Calculated properties

[DFT (PBEsol)] rhombohedral CaAgIn2 (space group R3m, rhombohedral): mean density of states in a window of roughly ±0.2 eV centred on E_F = 0.381 states/eV per atom, mean magnitude of the group velocity on the Fermi surface = 7.549 10⁵ m/s, Voigt–Reuss–Hill shear modulus = 19.35 GPa, Hill-averaged Young's modulus = 50.82 GPa, single-crystal elastic constant C11 = 89.69 GPa, single-crystal elastic constant C12 = 46.58 GPa
[r2SCAN meta-GGA] cubic PtPb2 (space group Fm-3m, cubic): mean density of states in a window of roughly ±0.2 eV centred on E_F = 0.465 states/eV per atom, mean magnitude of the group velocity on the Fermi surface = 9.218 10⁵ m/s
[AM05+SOC] ScIr2In (space group Fm-3m), on the lattice of ScNi2In: mean density of states in a window of roughly ±0.2 eV centred on E_F = 0.130 states/eV per atom
[r2SCAN meta-GGA] trigonal Ti3C2N (space group P-3m1, trigonal): mean density of states in a window of roughly ±0.2 eV centred on E_F = 0.219 states/eV per atom, direction-averaged Drude plasma frequency = 5.093 eV, ħω_p,ab = 5.482 eV, Drude plasma energy ħω_p along the c axis = 4.207 eV, mean ρ_0 × λ over crystal directions = 13.11 10⁻¹⁶ Ω m², in-plane ρλ product = 11.31 10⁻¹⁶ Ω m²